Simulation summary

A neutral Ni monovacancy in Ca$_3$Cu$_2$Ni$_2$As$_4$ [P$\bar{3}$m1] (vs. pure elements, 33 atoms/cell) was studied in OFR2 (remark: doubtful: it includes the strain energy of another functional's geometry), where its E$_{form}$ equals 1.32 eV.